## amorphous Al2O3 with 7.2 OH groups/nm², Cl atom (bonded to Al of the surface) of reacted SiHCl3 (split into Cl2H2OSi (with OH from the slab, with no bond to the surface) and Cl (on Al)), adsorption density 0.90 nm⁻²
r2SCAN ΔSCF on r2SCAN+rVV10 geometries results
remark: not checked against measurements; one small patch, and a learned potential made the glass; the surface is metastable, as it has a lower form; other products may be lower
core-level Cl 2p3/2 binding-energy shift (relative to Cl bonded to Si in gaseous SiHCl3): -3.19 eV
initial-state part of the Cl 2p3/2 shift (relative to Cl bonded to Si in gaseous SiHCl3): -2.28 eV
final-state (screening) part of the Cl 2p3/2 shift (relative to Cl bonded to Si in gaseous SiHCl3): -0.91 eV

## bare (111)-oriented copper surface, Cl atom (bonded to Mo, and to 2 Cu of the surface; one of 2 alike) of intact adsorbed MoOCl4, adsorption density 1.14 nm⁻²
r2SCAN ΔSCF on r2SCAN+rVV10 geometries results
remark: not checked against measurements; at best metastable, as a reacted form is lower
core-level Cl 2p3/2 binding-energy shift (relative to Cl bonded to Mo in gaseous MoOCl4, after adding the adsorbate-free surface's work function): -2.18 eV
initial-state part of the Cl 2p3/2 shift (relative to Cl bonded to Mo in gaseous MoOCl4, after adding the adsorbate-free surface's work function): 0.17 eV
final-state (screening) part of the Cl 2p3/2 shift (relative to Cl bonded to Mo in gaseous MoOCl4, after adding the adsorbate-free surface's work function): -2.35 eV

## pristine p(2×2)-reconstructed Si(100) with buckled dimers, Cl atom (bonded to Al, and to Si of the surface) of intact adsorbed AlMe2Cl, adsorption density 0.85 nm⁻²
r2SCAN ΔSCF on r2SCAN+rVV10 geometries results
remark: not checked against measurements; partly dissociated, with a bond stretched by over 18%; at best metastable, as a reacted form is lower
core-level Cl 2p3/2 binding-energy shift (relative to Cl bonded to Al in gaseous AlMe2Cl): -0.75 eV
initial-state part of the Cl 2p3/2 shift (relative to Cl bonded to Al in gaseous AlMe2Cl): 1.66 eV
final-state (screening) part of the Cl 2p3/2 shift (relative to Cl bonded to Al in gaseous AlMe2Cl): -2.41 eV

## clean CoSi2(111) with the surface stacking sequence Si/Co/Si, Cl atom (bonded to Si of the surface) of reacted TaCl5 (split into Cl3Ta (on Co and Si), Cl (on Si) and Cl (on Co and Si)), adsorption density 0.91 nm⁻²
PBEsol ΔSCF on r2SCAN+rVV10 geometries results
remark: not checked against measurements; other products may be lower
core-level Cl 2p3/2 binding-energy shift (relative to Cl bonded to Ta in gaseous TaCl5, the mean over its unlike such atoms, after adding the adsorbate-free surface's work function): -2.33 eV

## α-cristobalite SiO2(101) with 4.9 Si-CH3 per nm², Cl atom (bonded to Al; one of 3 alike) of intact adsorbed AlCl3, coverage 0.61 per nm²
HSE06 ΔSCF on r2SCAN+rVV10 geometries results
remark: not checked against measurements
core-level Cl 2p3/2 binding-energy shift (relative to Cl bonded to Al in gaseous AlCl3): -2.50 eV

## bare NiSi(010), in the setting Pnma, whose b is the shortest axis, Cl atom (bonded to Al, and to Ni of the surface) of intact adsorbed AlCl3, coverage 0.89 per nm²
r2SCAN ΔSCF on r2SCAN+rVV10 geometries results
remark: not checked against measurements; the thin slab distorts; the surface is metastable, as it has a lower form
core-level Cl 2p3/2 binding-energy shift (relative to Cl bonded to Al in gaseous AlCl3, after adding the adsorbate-free surface's work function): -2.72 eV
initial-state part of the Cl 2p3/2 shift (relative to Cl bonded to Al in gaseous AlCl3, after adding the adsorbate-free surface's work function): -0.03 eV
final-state (screening) part of the Cl 2p3/2 shift (relative to Cl bonded to Al in gaseous AlCl3, after adding the adsorbate-free surface's work function): -2.69 eV

## bare Cu2O (111) substrate, Cl atom (in Cl3Hf; bonded to Hf, and to Cu of the surface; one of 2 alike) of the adsorbed product of the step HfCl4 → HfCl3* + Cl*, adsorption density 0.81 nm⁻²
PBEsol ΔSCF on r2SCAN+rVV10 geometries results
remark: not checked against measurements; another termination may be more stable; the surface is metastable, as it has a lower form; the product may have lower forms; less sure, as electrons probably drifted into a level that the hole pulls down
core-level Cl 2p3/2 binding-energy shift (relative to Cl bonded to Hf in gaseous HfCl4): -1.94 eV

## β-Si3N4(0001) with 6.0 NH2 and 6.0 NH per nm², Cl atom (bonded to Ta; accepting an H bond from N; one of 4 alike) of intact adsorbed TaCl5, coverage 0.67 per nm²
HSE06 ΔSCF on r2SCAN+rVV10 geometries results
remark: not checked against measurements; a bond of the surface opens
core-level Cl 2p3/2 binding-energy shift (relative to Cl bonded to Ta in gaseous TaCl5, 2.27 Å from its heavy neighbour): -4.27 eV

## OH/H2O-terminated AlN(0001) (3:1, one adsorbate on each top Al atom), Cl atom (bonded to Hf; accepting 3 H bonds from O; one of 4 alike) of intact adsorbed HfCl4, adsorption density 1.00 nm⁻²
PBEsol ΔSCF on r2SCAN+rVV10 geometries results
remark: not checked against measurements; the slab has an unscreened polarization field; the surface is metastable, as it has a lower form; at best metastable, as a reacted form is lower; a bond of the surface opens
core-level Cl 2p3/2 binding-energy shift (relative to Cl bonded to Hf in gaseous HfCl4): -3.52 eV

## pristine p(2×2)-reconstructed Ge(100) with buckled dimers, Cl atom (in BCl2; bonded to B; one of 2 alike) of reacted BCl3 (split into BCl2 (on Ge) and Cl (on Ge)), adsorption density 0.78 nm⁻²
HSE06 ΔSCF on r2SCAN+rVV10 geometries results
remark: not checked against measurements; other products may be lower; less sure, as electrons probably drifted into a level that the hole pulls down
core-level Cl 2p3/2 binding-energy shift (relative to Cl bonded to B in gaseous BCl3): -2.12 eV

## (110) surface of molybdenum with a 2×1 superstructure of oxygen in threefold hollows at half-monolayer coverage, Cl atom (bonded to 3 Mo of the surface) of reacted Si(nPr)Cl3 (split into C3H7Cl2Si (on O) and Cl (on Mo)), adsorption density 0.89 nm⁻²
PBEsol ΔSCF on r2SCAN+rVV10 geometries results
remark: not checked against measurements; other products may be lower
core-level Cl 2p3/2 binding-energy shift (relative to Cl bonded to Si in gaseous Si(nPr)Cl3, after adding the adsorbate-free surface's work function): -1.77 eV

## Si0.5Ge0.5(100)-(2×1):H with one H per dimer atom, Cl atom (bonded to Si of the surface) of reacted ClF3 (split into Cl (on Si) and 3 × F (on Si)), adsorption density 0.82 nm⁻²
PBEsol ΔSCF on r2SCAN+rVV10 geometries results
remark: not checked against measurements; one random arrangement of the alloy; other products may be lower
core-level Cl 2p3/2 binding-energy shift (relative to Cl bonded to 3 F in gaseous ClF3): -8.85 eV

## bare (0001)-oriented ruthenium surface, Cl atom (bonded to 3 Ru of the surface; one of 2 alike) of the adsorbed product of the step SiH2Cl* → SiH2* + Cl* (earlier: SiH2Cl2 dissociates at its bond to Cl), adsorption density 0.99 nm⁻²
r2SCAN ΔSCF on r2SCAN+rVV10 geometries results
remark: not checked against measurements; two H had left the Si atom beforehand, which the equation doesn't show; the product may have lower forms
core-level Cl 2p3/2 binding-energy shift (relative to Cl bonded to Si in gaseous SiH2Cl2, after adding the adsorbate-free surface's work function): -2.67 eV
initial-state part of the Cl 2p3/2 shift (relative to Cl bonded to Si in gaseous SiH2Cl2, after adding the adsorbate-free surface's work function): 0.93 eV
final-state (screening) part of the Cl 2p3/2 shift (relative to Cl bonded to Si in gaseous SiH2Cl2, after adding the adsorbate-free surface's work function): -3.60 eV

## bare (110)-oriented tungsten surface, Cl atom (bonded to Mo, and to W of the surface; one of 2 alike) of intact adsorbed MoCl5, adsorption density 0.88 nm⁻²
r2SCAN ΔSCF on r2SCAN+rVV10 geometries results
remark: not checked against measurements; may be in another magnetic state; at best metastable, as a reacted form is lower
core-level Cl 2p3/2 binding-energy shift (relative to Cl bonded to H in gaseous HCl, after adding the adsorbate-free surface's work function): -3.87 eV
initial-state part of the Cl 2p3/2 shift (relative to Cl bonded to H in gaseous HCl, after adding the adsorbate-free surface's work function): 0.43 eV
final-state (screening) part of the Cl 2p3/2 shift (relative to Cl bonded to H in gaseous HCl, after adding the adsorbate-free surface's work function): -4.30 eV

## pristine am-InGaZnO4 surface, Cl atom (bonded to Si, and to Zn of the surface) of intact adsorbed SiCl4, adsorption density 0.86 nm⁻²
r2SCAN ΔSCF on r2SCAN+rVV10 geometries results
remark: not checked against measurements; one small patch, and a learned potential made the glass; at best metastable, as a reacted form is lower
core-level Cl 2p3/2 binding-energy shift (relative to Cl bonded to Si in gaseous SiCl4): -1.13 eV
initial-state part of the Cl 2p3/2 shift (relative to Cl bonded to Si in gaseous SiCl4): 0.46 eV
final-state (screening) part of the Cl 2p3/2 shift (relative to Cl bonded to Si in gaseous SiCl4): -1.59 eV

## GaAs(110), with one OH on each top Ga and one H on each top As, Cl atom (in ClMoO2; bonded to Mo) of the adsorbed product of the step O-H* + MoO2Cl2 → O-MoO2Cl* + HCl, coverage 0.74 per nm²
r2SCAN ΔSCF on r2SCAN+rVV10 geometries results
remark: not checked against measurements; the surface is metastable, as it has a lower form; the product may have lower forms; less sure, as electrons probably drifted into a level that the hole pulls down
core-level Cl 2p3/2 binding-energy shift (relative to Cl bonded to Mo in gaseous MoO2Cl2): -2.03 eV
final-state (screening) part of the Cl 2p3/2 shift (relative to Cl bonded to Mo in gaseous MoO2Cl2): -1.26 eV

## hydroxylated (-111) surface of monoclinic HfO2 with 2.3 terminal and 2.3 bridging OH groups per nm², Cl atom (bonded to Hf of the surface; accepting an H bond from O) of reacted SiH3Cl (split into SiH3 (on Hf and O) and Cl (on Hf)), adsorption density 0.76 nm⁻²
PBEsol ΔSCF on r2SCAN+rVV10 geometries results
remark: not checked against measurements; other products may be lower
core-level Cl 2p3/2 binding-energy shift (relative to Cl bonded to Si in gaseous SiH3Cl): -3.41 eV

## bare (111)-oriented aluminum surface, Cl atom (bonded to Zr, and to Al of the surface; one of 2 alike) of intact adsorbed ZrCl4, adsorption density 0.91 nm⁻²
PBEsol ΔSCF on r2SCAN+rVV10 geometries results
remark: not checked against measurements
core-level Cl 2p3/2 binding-energy shift (relative to Cl bonded to Zr in gaseous ZrCl4, after adding the adsorbate-free surface's work function): -2.96 eV

## bare (111)-oriented iridium surface, Cl atom (bonded to Ti) of intact adsorbed TiCl4, adsorption density 0.98 nm⁻²
RPBE ΔSCF on r2SCAN+rVV10 geometries results
remark: not checked against measurements
core-level Cl 2p3/2 binding-energy shift (relative to Cl bonded to Ti in gaseous TiCl4, after adding the adsorbate-free surface's work function): -2.74 eV

## bare Co(0001), Cl atom (in Cl2Si; bonded to Si, and to Co of the surface) of reacted Si2Cl6 (split into Cl3Si2 (on Co) and 3 × Cl (on Co)), coverage 1.19 per nm²
r2SCAN ΔSCF on r2SCAN+rVV10 geometries results
remark: not checked against measurements; other products may be lower
core-level Cl 2p3/2 binding-energy shift (relative to Cl bonded to Si in gaseous Si2Cl6, after adding the adsorbate-free surface's work function): -2.53 eV
initial-state part of the Cl 2p3/2 shift (relative to Cl bonded to Si in gaseous Si2Cl6, after adding the adsorbate-free surface's work function): 0.10 eV
final-state (screening) part of the Cl 2p3/2 shift (relative to Cl bonded to Si in gaseous Si2Cl6, after adding the adsorbate-free surface's work function): -2.63 eV

## clean (001) face of TiSi2 in the C54 structure, Cl atom (bonded to Al, and to Ti of the surface) of intact adsorbed AlMe2Cl, adsorption density 0.64 nm⁻²
PBEsol ΔSCF on r2SCAN+rVV10 geometries results
remark: not checked against measurements; the thin slab distorts; the surface is metastable, as it has a lower form; at best metastable, as a reacted form is lower
core-level Cl 2p3/2 binding-energy shift (relative to Cl bonded to Al in gaseous AlMe2Cl, after adding the adsorbate-free surface's work function): -2.10 eV

## bare RuAl (110) substrate, Cl atom (bonded to Zr, and to Ru of the surface; one of 4 alike) of intact adsorbed ZrCl4, adsorption density 1.00 nm⁻²
r2SCAN ΔSCF on r2SCAN+rVV10 geometries results
remark: not checked against measurements
core-level Cl 2p3/2 binding-energy shift (relative to Cl bonded to Zr in gaseous ZrCl4, after adding the adsorbate-free surface's work function): -2.75 eV
initial-state part of the Cl 2p3/2 shift (relative to Cl bonded to Zr in gaseous ZrCl4, after adding the adsorbate-free surface's work function): -0.31 eV
final-state (screening) part of the Cl 2p3/2 shift (relative to Cl bonded to Zr in gaseous ZrCl4, after adding the adsorbate-free surface's work function): -2.44 eV

## wurtzite (B4) ZnO with a bare (10-10) surface, Cl atom (bonded to 2 Zn of the surface) of the adsorbed product of the step MoO2Cl* → MoO2* + Cl* (earlier: MoO2Cl2 dissociates at its bond to Cl), adsorption density 0.75 nm⁻²
PBEsol ΔSCF on r2SCAN+rVV10 geometries results
remark: not checked against measurements; the product may have lower forms
core-level Cl 2p3/2 binding-energy shift (relative to Cl bonded to Mo in gaseous MoO2Cl2): -2.82 eV

## bare MgO (100) substrate, Cl atom (bonded to Mo) of intact adsorbed MoO2Cl2, adsorption density 0.71 nm⁻²
PBEsol ΔSCF on r2SCAN+rVV10 geometries results
remark: not checked against measurements; a bond of the surface opens; less sure, as electrons probably drifted into a level that the hole pulls down
core-level Cl 2p3/2 binding-energy shift (relative to Cl bonded to Mo in gaseous MoO2Cl2): -3.36 eV